Computed values

Compound; Case; Functional; Net spin on all the Hf atoms [electrons]; Net spin on all the N atoms [electrons]; Net spin on all the Nb atoms [electrons]; Net spin on all the O atoms [electrons]
monoclinic HfO2; (N_O + Nb_Hf) complex, q = -1, S = 1/2, 4-fold coordinated O site with a mean Hf–O distance of 2.20 Å, approximate C1 symmetry; HSE06; 0.05; 0.02; 0.76; 0.17